HSE06 + Boltzmann transport with a constant mean free path predicts that rhombohedral Ag$_{3}$BO$_{3}$ (space group R32, #155) (r2SCAN structure) (remark: not checked against measurements; its Fermi surface is small, so slight doping could change this greatly; the lattice has imaginary phonons at 295 K in one or more functionals) has a transverse orbital magnetoresistance ratio averaged over three axes for field times mean free path of 100 T nm of 1.7 %, a transverse orbital magnetoresistance ratio averaged over three axes for field times mean free path of 1000 T nm of 100 %, an orbital contribution to the longitudinal magnetoresistance at Bλ = 100 T nm, averaged over x, y and z of 0.097 % and an orbital contribution to the longitudinal magnetoresistance at Bλ = 1000 T nm, averaged over x, y and z of 2.9 %.
HSE06 + Boltzmann transport with a constant mean free path predicts that LiIr3 (space group Imm2) (r2SCAN structure, axes a < c < b) (remark: not checked against measurements) has a transverse orbital magnetoresistance ratio averaged over three axes for field times mean free path of 100 T nm of 0.83 %, a transverse orbital magnetoresistance ratio averaged over three axes for field times mean free path of 1000 T nm of 27 %, an orbital contribution to the longitudinal magnetoresistance at Bλ = 100 T nm, averaged over x, y and z of 0.22 % and an orbital contribution to the longitudinal magnetoresistance at Bλ = 1000 T nm, averaged over x, y and z of 6.1 %.
PBEsol + Boltzmann transport with a constant mean free path gives monoclinic Nb$_{6}$C$_{5}$ (space group C2/m, #12) (r2SCAN structure, axes c < a < b) (remark: not checked against measurements) a transverse orbital magnetoresistance ratio averaged over three axes for field times mean free path of 100 T nm of 2.2 %, a transverse orbital magnetoresistance ratio averaged over three axes for field times mean free path of 1000 T nm of 67 %, an orbital contribution to the longitudinal magnetoresistance at Bλ = 100 T nm, averaged over x, y and z of 0.93 % and an orbital contribution to the longitudinal magnetoresistance at Bλ = 1000 T nm, averaged over x, y and z of 19 %.
PBEsol + Boltzmann transport with a constant mean free path gives hexagonal BaZnGe (space group P6$_{3}$/mmc, #194) (r2SCAN structure) (remark: not checked against measurements) a transverse orbital magnetoresistance ratio averaged over three axes for field times mean free path of 100 T nm of 1.5 %, a transverse orbital magnetoresistance ratio averaged over three axes for field times mean free path of 1000 T nm of 56 %, an orbital contribution to the longitudinal magnetoresistance at Bλ = 100 T nm, averaged over x, y and z of 0.16 % and an orbital contribution to the longitudinal magnetoresistance at Bλ = 1000 T nm, averaged over x, y and z of 4.3 %.